Calculated properties

r2SCAN ΔSCF on r2SCAN+rVV10 geometries gives a surface W atom (bonded to H and 10 W, and to Si of the adsorbate; level with the adsorbate-free surface's top heavy atom; one of 3 alike) beside intact adsorbed SiH3(NiPr2) on bare W(110) (coverage 0.88 per nm²) (remark: its lab check passed, but had no case like this; partly dissociated, with a bond stretched by over 18%; at best metastable, as a reacted form is lower) a W 4f7/2 core-level binding energy (CLBE, Fermi-level reference, aligned to one measured peak) of 31.07 eV, a W 4f7/2 relative binding energy (substrate line set to zero) of -0.32 eV, an initial-state contribution to the W 4f7/2 core-level shift relative to the substrate peak of -0.24 eV and a W 4f7/2 XPS shift due to final-state effects, measured from the substrate's own peak of -0.08 eV.